First-principles data

1. clean Si(111)-2×2 with adatoms, band of the Si-Si stretch of SiH bonded to two Cl and Si (mixed with the symmetric Si-Cl stretch of Cl bonded to Si; motion of the slab's own bonds; one mode per cell) at the reacting site after the step SiH2Cl2(g) → SiHCl2* + H* (at an adatom and the nearest rest atom (bare Si and bare Si)), 1.5 nm² cell: r2SCAN+rVV10 (remark: not checked against measurements; the product may have lower forms; less sure, as it couples to atoms that were held) infrared band strength per cell for out-of-plane polarisation 15 km/mol